Simulation summary

When the reaction Ru(C2H5)Cp(CO)2* → Ru(cyclo[CCHCHCHCH])(C2H5)(CO)2* + H* on Ru(10-15) precovered with 8.9 CO per nm² (1.69 nm² surface supercell) is calculated with harmonic transition-state theory on RPBE//rev-vdW-DF2 (remark: the barrier may be far too high, as the path may not begin at the reactant's lowest pose; may be too fast, as any rise to the separated fragments isn't counted; the reactant is unbound in this method, so this means little), the log10 of the forward rate constant in s⁻¹ at 200 °C is 1.3, the log10 of the forward rate constant in s⁻¹ at 300 °C is 3.3 and the log10 of the forward rate constant in s⁻¹ at 400 °C is 4.7.
When the elementary step Rh(acac)3* + O* → Rh(acac)2* + CH₃C(O)₂CHC(CH₃)O* (acac = acetylacetonate) on Rh(211) (acac: acetylacetonate) is calculated with harmonic transition-state theory on rev-vdW-DF2 (remark: this method missed its lab check on barriers; only an estimate, as no saddle converged), the common logarithm of the rate constant of the forward reaction in s⁻¹ per site, at 200 °C and unit coverages is -10.9, the common logarithm of the rate constant of the forward reaction in s⁻¹ per site, at 300 °C and unit coverages is -6.6, the common logarithm of the rate constant of the forward reaction in s⁻¹ per site, at 400 °C and unit coverages is -3.6 and the log10 kb (s⁻¹ per site, unit coverages) at 300 °C is -19.9.
We ran harmonic transition-state theory on RPBE//rev-vdW-DF2 on decomposition of surface-bound Ir(cyclo-CCHCHCHCH)(C₂H₄)₂ to adsorbed Ir(C₂H₄)₂ and adsorbed cyclo-CCHCHCHCH on iridium (211) (remark: an adsorbate's ring lies on the surface, and has nearly left its metal; the barrier may be too low, as DFT didn't follow the whole path) and found that its log10 of the forward rate constant in s⁻¹ at 200 °C is 5.3, its log10 of the forward rate constant in s⁻¹ at 300 °C is 6.5 and its log10 of the forward rate constant in s⁻¹ at 400 °C is 7.4.
We ran harmonic transition-state theory on rev-vdW-DF2 on the reaction Ru(dmbd)(CO)3* → Ru(dmbd)(CO)2* + CO* on Al-terminated RuAl(100) precovered with 1.2 dmbd per nm² (1.61 nm² cell, dmbd: 2,3-dimethylbutadiene) (remark: this method missed its lab check on clean surfaces' barriers; the barrier may be far too high, as the path may not begin at the reactant's lowest pose; the saddle has no imaginary mode on a rigid slab; may be too fast, as any rise to the separated fragments isn't counted) and found that its log10 of the forward rate constant in s⁻¹ at 200 °C is 1.8, its log10 of the forward rate constant in s⁻¹ at 300 °C is 3.4 and its log10 of the forward rate constant in s⁻¹ at 400 °C is 4.6.
When the decomposition of adsorbed Ni(CH₃N(CH₃)CH₂CHN(CH₃)CH₃) to an adsorbed Ni atom and adsorbed CH₃N(CH₃)CH₂CHN(CH₃)CH₃ on the Al-terminated (100) surface of NiAl is calculated with harmonic transition-state theory on rev-vdW-DF2 (remark: this method missed its lab check on barriers), the log10 of the forward rate constant in s⁻¹ at 200 °C is -0.2, the log10 of the forward rate constant in s⁻¹ at 300 °C is 2.0, the log10 of the forward rate constant in s⁻¹ at 400 °C is 3.6 and the log10 kb (s⁻¹ per site, unit coverages) at 300 °C is 2.5.
When CH₃CH₂I* → CH₃CHI* + H* on EtCp-precovered Mo(110) (2.3 EtCp/nm²) (1.75 nm² surface supercell) is calculated with harmonic transition-state theory on r2SCAN+rVV10//rev-vdW-DF2 (remark: the same calculation in rev-vdW-DF2 missed its lab check on clean surfaces' barriers; may be too fast, as any rise to the separated fragments isn't counted; a reactant or product has no intact minimum; further bonds break past the saddle), the log10 of the forward rate constant in s⁻¹ at 200 °C is 2.7, the log10 of the forward rate constant in s⁻¹ at 300 °C is 4.4 and the log10 of the forward rate constant in s⁻¹ at 400 °C is 5.5.
When the reaction Ni(cyclo[C(CHCH3)CHCHCHCH])* → Ni* + cyclo[C(CHCH3)CHCHCHCH]* on Ni/Si-terminated NiSi(010) (axes b < a < c) is calculated with harmonic transition-state theory on rev-vdW-DF2 (remark: this method missed its lab check on barriers; a bond is so stretched that an adsorbate may be little more than its pieces; the barrier may be far too high, as the path may not begin at the reactant's lowest pose; the path may not begin at the reactant's pose), the log10 of the forward rate constant in s⁻¹ at 200 °C is 3.1, the log10 of the forward rate constant in s⁻¹ at 300 °C is 4.7 and the log10 of the forward rate constant in s⁻¹ at 400 °C is 5.9.
When the splitting of adsorbed MoOBr into adsorbed MoBr and one oxygen adatom on Si-terminated Mo₃Si(110) with silicon predeposited at an areal density of 17.7 atoms/nm² (1.35 nm² surface supercell) is calculated with harmonic transition-state theory on optB88-vdW//rev-vdW-DF2 (remark: the same calculation in rev-vdW-DF2 missed its lab check on clean surfaces' barriers; the surface itself rearranges; the saddle has no imaginary mode on a rigid slab; the search may have missed a lower arrangement of the layer), the log10 of the forward rate constant in s⁻¹ at 200 °C is 7.0, the log10 of the forward rate constant in s⁻¹ at 300 °C is 7.9 and the log10 of the forward rate constant in s⁻¹ at 400 °C is 8.6.
When the reaction Al(C2H5)2(acac)* → Al(C2H5)(acac)* + C2H5* on Al/Cu-terminated η2-CuAl(001) (axes b < c < a) (acac: acetylacetonate) is calculated with harmonic transition-state theory on optB88-vdW//rev-vdW-DF2 (remark: the same calculation in rev-vdW-DF2 missed its lab check on barriers; the saddle has no imaginary mode on a rigid slab), the log10 of the forward rate constant in s⁻¹ at 200 °C is 5.5, the log10 of the forward rate constant in s⁻¹ at 300 °C is 6.6, the log10 of the forward rate constant in s⁻¹ at 400 °C is 7.4, the log10 kb (s⁻¹ per site, unit coverages) at 300 °C is 0.6 and the reactive sticking coefficient at 300 °C (log10) is 0.0.
We ran harmonic transition-state theory on r2SCAN+rVV10//rev-vdW-DF2 on the surface reaction SiH₃CH₃(a) → CH₃(a) + SiH₃(a) on Si-terminated NbSi₂(101̄2) with I preadsorbed at 5.2 atoms nm⁻² (1.53 nm² surface supercell) (remark: the same calculation in rev-vdW-DF2 missed its lab check on clean surfaces' barriers; the surface itself rearranges; an adsorbed state may be short-lived; the layer rearranges into a higher form than its reference, and a lower one may exist; a lower path, on which other bonds change too, may exist) and found that its log10 of the forward rate constant in s⁻¹ at 200 °C is -10.0, its log10 of the forward rate constant in s⁻¹ at 300 °C is -6.5 and its log10 of the forward rate constant in s⁻¹ at 400 °C is -4.1.
We ran harmonic transition-state theory on rev-vdW-DF2 on the reaction Hf(CH3OH)(MeCp)2N* → Hf(MeCp)2N* + CH3OH* on Hf/N-terminated HfN(100) (remark: this method missed its lab check on barriers) and found that its log10 of the forward rate constant in s⁻¹ at 200 °C is 11.6, its log10 of the forward rate constant in s⁻¹ at 300 °C is 11.7 and its log10 of the forward rate constant in s⁻¹ at 400 °C is 11.8.
We ran harmonic transition-state theory on r2SCAN+rVV10//rev-vdW-DF2 on the step SiICH₃* → CH₃* + SiI* on the (131) surface of C54-TiSi₂ (a < b < c) with Si/Ti termination (remark: the same calculation in rev-vdW-DF2 missed its lab check on barriers) and found that its log10 of the forward rate constant in s⁻¹ at 200 °C is -2.6, its log10 of the forward rate constant in s⁻¹ at 300 °C is 0.1, its log10 of the forward rate constant in s⁻¹ at 400 °C is 1.9 and its log10 kb (s⁻¹ per site, unit coverages) at 300 °C is -3.2.